CoNiAl2 (P4/mmm) (at 8 GPa) was studied in LDA, where its relative volume change equals -3.675 %.